The reaction O-H* + O-Zr(OH)3* → (O)2Zr(OH)2* + H2O (condensation; following O-H* + ZrCl4 → O-ZrCl3* + HCl and then O-ZrCl3* + H2O → O-ZrCl2(OH)* + HCl and then O-ZrCl2(OH)* + H2O → O-ZrCl(OH)2* + HCl and then O-ZrCl(OH)2* + H2O → O-Zr(OH)3* + HCl; the grafted Zr is bonded to one O and two OH of the surface) on hydroxylated α-Al2O3(0001), with 15.3 bridging OH per nm² (1.37 nm² cell) was studied in HSE06-D3(BJ)//r2SCAN+rVV10, where its calculated pre-reaction bandgap of the thin slab with surface states included equals 5.78 eV, its highest occupied level of the slab relative to the vacuum level before the reaction equals -6.69 eV, its lowest unoccupied energy level of the starting slab with respect to vacuum equals -0.91 eV, its calculated band gap of the thin slab at the transition state (surface states included) equals 5.85 eV, its calculated thin-slab band gap including surface states after the reaction and removal of any gaseous product equals 5.83 eV and its vacuum-aligned highest occupied eigenvalue of the slab in the final state without any gas-phase product equals -6.82 eV.
Interstitial W in wurtzite GaN (space group P63mc) (charge +1, spin 1/2, about Cs symmetry, nucleus: Ga with 4 N at 1.89 to 1.98 Å and 1 W at 2.71 Å, 2.71 Å from the atom with the most spin) was studied in hybrid DFT (HSE06), where its Voronoi spin population of the atom equals 0.018 electrons, its site-projected net spin of s character (PAW sphere) equals -0.001 electrons, its l = 1 component of the spin population in the atom's PAW sphere equals -0.003 electrons and its N_d↑ − N_d↓ in the atom's PAW sphere equals 0.012 electrons.
Within HSE06+D3(BJ)//r2SCAN+rVV10, the Co_4 cluster supported on bare rutile TiO2(110) (lowest form found, unreacted with the surface) (remark: the same calculation in r2SCAN+rVV10 missed its lab check; another search's cluster is lower in this method; the program warned about an electronic state; depends on the slab's thickness) is found to have an E_b/n relative to isolated gas-phase atoms (positive = bound) of 2.33 eV.
Within TASK, Ga interstitial near the amorphous Al2O3/amorphous InGaZn4O7 interface (0.2 Å into the amorphous Al2O3 from interface 1, bonded to 4 O at charge +3, bonded to 3 O + 2 Zn at charge +1) (remark: one site in one model; includes a wider rearrangement of the stack; the defect moves or rebonds away from this site; not converged with the cell's size; its depth differs with its charge; the same calculation in HSE06 missed its lab check) is found to have a Fermi level above the amorphous InGaZn4O7 VBM at which charge states +3 and +1 have equal formation energy of 1.96 eV.